Computed values

LiIrSe2 (P-3m1)
functional: DFT-PBEsol
remark: doubtful
mean high-frequency relative permittivity: 16.68
zero-frequency electronic refractive index (directional average): 4.083